First-principles data

Hg2Zn3S2Te3 [R3m]
functional: HSE06
atomic volume: 27.7 Å³/atom